{"formula": "the gas-phase abstraction BBr3 + SiH3 → BBr2 + SiH3Br", "xc": "ωB97X-D3(BJ)", "Δ‡S at 298 K and 1 bar (doublet PES, referenced to separated reactants) [J/(mol K)]": -145.3, "change in zero-point energy on going from the free reactants to the doublet transition state [kJ/mol]": 8.7}
{"formula": "α-Al2O3", "sg": "R-3c, rhombohedral", "case": "Si_Al–H_i complex, defect charge -1, C3 point symmetry", "xc": "r2SCAN", "H–Si bond length at the defect [angstrom]": 1.403, "net spin magnetic moment [Bohr magnetons]": 1}
{"formula": "polar orthorhombic (Pca21) HfO2 with Bi on 12.5% of the cation sites and compensating vacancies on 3.12% of the O sites", "case": "stress-free, one quasi-random Hf28Bi4O62 cell, lowest unconstrained path found for polarization reversal in 32 formula units", "xc": "r2SCAN+rVV10", "volume per cation site (TS) [Å³]": 34.44, "computed band-gap energy (at the transition state) [eV]": 3.04}
{"formula": "Ru", "sg": "P6_3/mmc, hexagonal", "case": "lead on a ruthenium site at an I1-type (0001) stacking fault", "xc": "r2SCAN", "remark": "not checked against measurements; the reference site may not be converged", "segregation energy at the site closest to the fault plane (negative = bound) [eV]": -0.700}
{"formula": "substitutional Mn at the Al site of the Σ5 (310)[001] symmetric tilt grain boundary in CsCl-type RhAl", "case": "solute coverage of one atom per 0.84 nm²", "xc": "PBEsol", "remark": "not checked against measurements", "Rice-Wang embrittlement energy per solute atom, signed negative for embrittlers and positive for cohesion enhancers, solute not redistributed after cleavage [eV]": 0.10}
{"formula": "am-SiO2 with a surface OH concentration of 4.1 per nm²", "case": "N atom (in C6H20AlN3; bonded to 2 C and Al) of reacted Al(NMe2)3 (turned into C6H20AlN3 (with H2 from the slab, on O)), adsorbed at a surface density of 0.69 × 10¹⁴ per cm²", "xc": "r2SCAN on r2SCAN+rVV10 geometries", "remark": "one small patch, and a learned potential made the glass; the surface is metastable, as it has a lower form; other products may be lower", "atoms-in-molecules (AIM) charge on N in the ground state [e]": -1.52, "final-state partial charge on N from Bader analysis, including the charge of the core hole [e]": -1.30, "Bader electrons gained by the adsorbate upon core-hole creation (overestimates the charge transfer)": 0.07}
{"formula": "amorphous InGaZnO4 surface model (OH coverage = 6.9 nm⁻²)", "case": "band of the O-H stretch of weakly hydrogen-bonded OH bonded to Ga (one mode per cell), 1.2 nm² supercell", "xc": "PBEsol", "remark": "not checked against measurements; one small patch, and a learned potential made the glass; rough, from few k-points", "infrared intensity per cell, sum of the two in-plane polarizations [km/mol]": 420}
{"formula": "W-on-Se substitutional defect in suspended monolayer 2H-WSe2 subjected to 2% equibiaxial tension", "xc": "rev-vdW-DF2", "favored charge state with the Fermi energy at the gap centre [e]": 0.00}
{"formula": "monoclinic (P21/c) HfO2 with Ca on 3.12% of the cation sites and compensating vacancies on 1.56% of the O sites", "case": "clamped to the polar phase's (111) plane at +2% biaxial strain, in its own lowest orientation, one quasi-random Hf31CaO63 cell", "xc": "HSE06 on r2SCAN+rVV10 geometries", "remark": "not checked against measurements", "energy of the highest filled state with respect to the polar Pca2_1 film's, with the anions as the alignment reference [eV]": -0.11, "ΔE_CBM vs polar Pca21 film (anion alignment) [eV]": -0.07}
{"formula": "gas-phase dissociative electron attachment e⁻ + Ir(allyl)(CO)3 → Ir(allyl)(CO)2⁻ + CO", "xc": "r2SCAN-D4//ωB97X-D3(BJ)", "remark": "not checked against measurements", "thermodynamic threshold energy at 0 K [eV]": 0.23}
{"formula": "2-atom Ag cluster on clean beta-phase Si3N4(0001)", "case": "minimum-energy configuration found, non-reacted with the surface", "xc": "HSE06+D3(BJ)//r2SCAN+rVV10", "remark": "the same calculation in r2SCAN+rVV10 missed its lab check; the surface is metastable, as it has a lower form; the flat form isn't level", "E_b/n relative to isolated adatoms (positive = attractive) [eV]": 0.15, "energy required to detach a single atom from the cluster onto the bare surface as an isolated adatom [eV]": 0.29, "average energy per atom needed to remove all atoms of the cluster from the surface to vacuum as free atoms [eV]": 2.43}
{"formula": "amorphous Ga2O3", "case": "Ga atom (neighbours O at 1.84, 1.89, 1.92 and 2.11 Å; H at 1.71 Å; nearest metal Ga at 2.90 Å; 1.71 Å from the defect) at an O vacancy holding one H (charge 0; as H on metal; the missing O was bonded to 4 Ga; nearest metals Ga at 1.6 Å, Ga at 2.0 Å, Ga at 2.2 Å, Ga at 2.2 Å and Ga at 3.3 Å)", "xc": "r2SCAN", "remark": "a learned potential made the glass; it may ionize in a larger cell; this form is never the stable one in HSE06", "atomic s spin population ρ_s in the PAW sphere [electrons]": 0.025, "α minus β p-electron population in the atom's PAW sphere [electrons]": 0.028, "d-projected spin population within the atomic PAW sphere [electrons]": 0.007}
{"formula": "one Pd atom on free-standing monolayer 1T-HfSe2 with one Se vacancy in the upper face", "case": "at the transition state for passing through", "xc": "r2SCAN+rVV10", "remark": "the spin state depends on the k-mesh", "local magnetic moment on the Pd atom from Hirshfeld partitioning [Bohr magnetons]": 0.04, "net magnetic moment (spin) [Bohr magnetons]": 0}
{"formula": "Sc-doped wurtzite GaN with Sc on 41.7% of cation sites", "case": "σ = 0, single SQS configuration, Ga28Sc20N48", "xc": "r2SCAN", "remark": "not checked against measurements", "longitudinal wave velocity along the c axis at constant electric displacement [km s⁻¹]": 6.93}
{"formula": "amorphous In-Ga-Zn oxide (In:Ga:Zn = 1:3:2)", "case": "O atom (bonded to 1 In, 1 Ga and 1 Zn; 3.81 Å from the defect) at interstitial H (charge -1; as a hydroxyl; nearest metals Ga at 2.4 Å, In at 2.7 Å, In at 2.8 Å, Ga at 3.1 Å and Zn at 3.4 Å)", "xc": "HSE06 on r2SCAN geometries", "remark": "such values missed their lab check; a learned potential made the glass; metals trap two of the electrons, and in HSE06 such forms are almost never as stable as charge +1", "¹⁷O C_Q [MHz]": 5.42}
{"formula": "gas-phase reaction RuCpMe(CO)2 → RuCp(CO)2 + Me", "xc": "a collision-limit estimate on PBE0-D3(BJ)", "remark": "not checked against measurements", "log10(k∞,max/s⁻¹) at 200 °C": -6.2, "log10(k∞,max/s⁻¹) at 300 °C": -1.9, "log10(k∞,max/s⁻¹) at 400 °C": 1.1}